KCu2VS4 (Ama2) by r2SCAN+rVV10 → crystallographic density D_x 3.35 g/cc, decomposition energy (negative if stable) -6 meV/atom, E_coh 4.26 eV per atom
CsOH (Cmc21) by r2SCAN+rVV10 → crystallographic density D_x 4.66 g/cc, decomposition energy (negative if stable) -172 meV/atom, E_coh 3.45 eV per atom
Cd3SiO5 (tricadmium silicate) (P-43m) by a calculation of effective masses (r2SCAN on HSE06's structure, without spin-orbit coupling) (remark: or more) → interband spacing to the next-higher band at the electron band edge 5.00 eV, smallest splitting between the lowest and next conduction bands near the conduction band minimum 5.00 eV
Cs2MnCl6 (Fm-3m) by r2SCAN+rVV10 → volume 28.5 Å³ per atom
NaNiAs (P4/nmm), wavelength: 633, thickness: 10 by PBEsol, for the best-conducting or the mean polarisation → lowest plasmon energy ħω_p (highest-conductivity or averaged polarization) 16.05 eV
Lu2SnC (P6_3/mmc) by PBEsol → formation energy -0.64 eV per atom
Y2ON (P-6m2) by r2SCAN → magnetic moment 0.00 μB/atom
Sc2CoSi (Fm-3m) by r2SCAN → magnetic moment 0.00 μB/atom
DyRh2Sn (Fm-3m) by r2SCAN (remark: 4f moments left out) → largest local moment 0.36 Bohr magnetons, magnetization 0.12 T, absolute value of the spin polarization at E_F 17 %, energy of the lowest non-ferromagnetic order relative to the ferromagnetic state 11 meV per magnetic atom
KSnCl3 (potassium trichlorostannate) (R3c) by r2SCAN+rVV10 → magnetic moment 0.00 μB/atom
La3Ac2 (R-3m) by r2SCAN+rVV10 → volume 39.5 Å³ per atom
ThPSe (P4/nmm) by r2SCAN+rVV10, from the optical spectrum → conduction-electron plasma energy 4.87 eV
(1 0 0) rock-salt lead polonide surface by r2SCAN+rVV10 → surface formation energy 0.33 J/m²
NaMgPd2 (P4/mmm) by PBE → crystallographic density D_x 6.11 g/cc, decomposition energy (negative if stable) 34 meV/atom, E_coh 2.91 eV per atom, DOS(E_F) 0.24 per eV per atom
LiBa2CuTe4 (P-4m2) by r2SCAN → transparency bandwidth above the lowest plasmon energy 0.00 eV, width of the energy window where the principal components of Re ε differ in sign 1.46 eV, CIELAB chroma C*_ab 14, L* 48, a* value 3, CIELAB b* -13
ICl (iodine monochloride) (Cmcm) by r2SCAN+rVV10 → crystallographic density D_x 4.00 g/cc, E_coh 1.61 eV per atom [observed: ICl (P21/c): density 3.86 g/cm³ (293 K, approximate)]
CsSb(PO4)2 (R-3) by HSE06 → theoretical E_g (direct) 5.39 eV
CoHg2 (P4/mmm) by r2SCAN → largest local moment 1.75 Bohr magnetons, magnetization 0.00 T, absolute value of the spin polarization at E_F 0.0 %, energy of the lowest non-ferromagnetic order relative to the ferromagnetic state -15.5 meV per magnetic atom
KNO2 (Cm) by r2SCAN, of the electrons alone, at long wavelengths → birefringence Δn 0.227, RI 1.453 [observed: KNO2 (R-3m): refractive index 1.4 (at 589 nm, along c)]
Ti2Nb7S (Amm2) by r2SCAN → majority-minus-minority spin polarisation of the current 0.0 %, smallest principal plasma frequency 2.18 eV, maximum plasma frequency over all directions 5.75 eV, resistivity–MFP product 8.4 10⁻¹⁶ Ω m², lowest principal value of the ρλ tensor 6.0 10⁻¹⁶ Ω m², highest ρλ among the transport axes 39.9 10⁻¹⁶ Ω m²
MgNiGa2 (Cmcm) by r2SCAN → magnetic moment 0.00 μB/atom
SrRh2Ga2 (Fddd) by r2SCAN → volume 20.4 Å³ per atom
Ca2Tl8N (P-3m1) by r2SCAN+rVV10 → majority-minus-minority spin polarisation of the current 0.0 %, rms group velocity of electrons at the Fermi energy 7.36 10⁵ m/s, smallest principal plasma frequency 1.37 eV, resistivity–MFP product 20.4 10⁻¹⁶ Ω m², product of bulk resistivity and mean free path along the most favourable axis 14.3 10⁻¹⁶ Ω m², highest ρλ among the transport axes 145.0 10⁻¹⁶ Ω m²
Sc2ZrB4S (P-6m2) by r2SCAN → crystallographic density D_x 4.49 g/cc, decomposition energy (negative if stable) 65 meV/atom, E_coh 6.39 eV per atom, DOS(E_F) 0.27 per eV per atom